Cd2SnSiSb4 (I-4) was studied in DFT-PBEsol, where its lowest zone-centre optic mode frequency (negative when imaginary) equals 32.43 cm-1. Within DFT-HSE06, Cu$_{2}$InGaS$_{4}$ (#82) (under +5.4% shear between [001] and [110]) is found to have a lowest zone-centre optic mode frequency (negative when imaginary) of 74.17 cm-1. Cd$_{5}$S$_{3}$SeTe (#160) was studied in MACE-MPA-0 (machine-learned potential), where its lowest zone-centre optic mode frequency (negative when imaginary) equals 24.04 cm-1. Within DFT-r2SCAN, In$_{2}$Al$_{4}$AsSb$_{5}$ (#156) is found to have a lowest zone-centre optic mode frequency (negative when imaginary) of 27.19 cm-1. Within PET-OMat-S (machine-learned potential), Fe$_{9}$Ge (#12) (P = 20 GPa) is found to have a lowest zone-centre optic mode frequency (negative when imaginary) of 160.6 cm-1. Cu$_{2}$AlBiO$_{6}$ (#146) was studied in MACE-MPA-0 (machine-learned potential), where its lowest zone-centre optic mode frequency (negative when imaginary) equals 106.0 cm-1. Mn2CoAl (F-43m) was studied in N12 (remark: doubtful), where its lowest zone-centre optic mode frequency (negative when imaginary) equals 282.9 cm-1. AlVO$_{4}$ (#12) was studied in SevenNet-l3i5 (machine-learned potential), where its lowest zone-centre optic mode frequency (negative when imaginary) equals 97.62 cm-1. Within DFT-PBEsol, NaNCO (#148) is found to have a lowest zone-centre optic mode frequency (negative when imaginary) of 57.61 cm-1, an ε$_{∞}$ (isotropic average) of 2.083, an orientationally averaged refractive index in the long-wavelength limit of 1.443 and an optical birefringence (extraordinary minus ordinary) of 0.278. Sr2AuN (R-3m) was studied in DFT-PBEsol, where its lowest zone-centre optic mode frequency (negative when imaginary) equals 62.24 cm-1. CGe8Si3 (P3m1) was studied in DFT-PBEsol, where its lowest zone-centre optic mode frequency (negative when imaginary) equals 37.31 cm-1. LaNb$_{2}$Ru$_{3}$ (#123) ((100) biaxial strain, ε = +0.8%) was studied in DFT-HSE06, where its lowest zone-centre optic mode frequency (negative when imaginary) equals 61.20 cm-1. Y$_{2}$Ru$_{2}$Zn (#71) (under +1.2% shear between [010] and [100]) was studied in DFT-PBEsol, where its lowest zone-centre optic mode frequency (negative when imaginary) equals 113.1 cm-1. BaAuZn$_{2}$Sn (#107) was studied in HISS, where its lowest zone-centre optic mode frequency (negative when imaginary) equals 52.88 cm-1. Within DFT-PBEsol, Cu3Au-type TaIr$_{3}$ is found to have a lowest zone-centre optic mode frequency (negative when imaginary) of 130.0 cm-1. Fe$_{7}$Ga (#139) (+3% (110) biaxial strain, out-of-plane dimension fixed) was studied in MACE-MPA-0 (machine-learned potential), where its lowest zone-centre optic mode frequency (negative when imaginary) equals 138.8 cm-1. Within DFT-HSE06, AlScCu$_{2}$O$_{2}$Te$_{2}$ (#99) is found to have a lowest zone-centre optic mode frequency (negative when imaginary) of -27.48 cm-1. Within DFT-r2SCAN, CsRbLiRhBr$_{6}$ (#156) (+3% (11$\bar{2}$0) biaxial strain, out-of-plane dimension fixed) is found to have a lowest zone-centre optic mode frequency (negative when imaginary) of 30.41 cm-1, an ε$_{∞}$ (isotropic average) of 3.243 and an orientationally averaged refractive index in the long-wavelength limit of 1.801. Hf2ZrTa3Ti6 (Cmmm) (on the lattice of Hf2ZrTa3Mn6) was studied in DFT-PBEsol, where its lowest zone-centre optic mode frequency (negative when imaginary) equals 56.72 cm-1. ScNi$_{4}$Cu (#216) (P = 4 GPa) was studied in MACE-MPA-0 (machine-learned potential), where its lowest zone-centre optic mode frequency (negative when imaginary) equals 106.0 cm-1. Within DFT-r2SCAN, Cd3BeS3Te (R3m) is found to have a lowest zone-centre optic mode frequency (negative when imaginary) of 46.37 cm-1. Within DFT-r2SCAN, chalcopyrite MgGeP$_{2}$ (P = 1.5 GPa) is found to have a lowest zone-centre optic mode frequency (negative when imaginary) of 111.5 cm-1. Within PET-OMat-S (machine-learned potential), Al2NP (R3m) (on the lattice of Ga2NP) is found to have a lowest zone-centre optic mode frequency (negative when imaginary) of 84.49 cm-1. rocksalt GaTe ((001) biaxial strain, ε = +1.5%) was studied in DFT-PBEsol, where its lowest zone-centre optic mode frequency (negative when imaginary) equals 68.47 cm-1.